r2SCAN+U gives the (101) surface of Nd4Ni3O8 (space group I4/mmm) (ending in NiO over NiO and O, from the bulk band edges) (remark: 4f levels left out) an ionization energy of 4.31 eV.
r2SCAN+rVV10 gives the (10-3) facet of SbAs3Te6 (space group P21/m, no. 11) (terminated by Te over AsTe, Sb, a half layer of Te and 2 Te, from the bulk band edges) an ionization energy of 4.78 eV.
HSE06 predicts that the (103) surface of Ag2CdSnS4 (space group I-42m) (ending in Ag over S, from the bulk band edges) has an ionization energy of 6.18 eV.
HSE06 gives the (010) facet of CuCo3(PO4)4 (space group Pm, no. 6) (terminated by O over O and CuCoP2O4, from the bulk band edges) an ionization energy of 9.50 eV.